First-principles data

When an O atom (bonded to 2 In and 2 Zn; 3.04 Å from the defect) at an O vacancy (charge 0; the missing O was bonded to 1 In, 1 Ga and 1 Zn; nearest metals In at 1.4 Å, Ga at 1.4 Å, Zn at 2.6 Å, Zn at 3.4 Å and Zn at 3.5 Å) in low-density a-InGaZnO₄ model with ρ = 5.24 g·cm⁻³ is calculated with r2SCAN meta-GGA (remark: not checked against measurements; a learned potential made the glass; with the core hole its sign may differ), the initial-state O 1s binding-energy shift (relative to its element's mean in the defect-free film) is 0.21 eV and the initial-state O 1s binding-energy shift (relative to the same atom without the defect) is -0.13 eV.